Simulation summary

At the PBEsol ΔSCF on r²SCAN+rVV10 geometries level, a surface Zn atom (bonded to 3 O, and to N of the adsorbate; 1.6 Å below the adsorbate-free surface's top heavy atom) beside intact adsorbed pyridine on clean amorphous InGaZnO4 surface (θ = 0.86 nm⁻²) (remark: its lab check passed, but had no case like this; one small patch, and a learned potential made the glass) shows a Zn 2p3/2 chemical shift referenced to the substrate's own Zn 2p3/2 line of 0.22 eV.